Calculated properties

clean Cu(111), ordered monolayer of the phosphonic acid C12H27O3P (R-PO(OH)2 → RPO3* + H2, R = dodecyl), 5.21 molecules per nm², 2 per cell; BEEF-vdW on rev-vdW-DF2 geometries (remark: not checked against measurements); work function of the uncoated surface 4.99 eV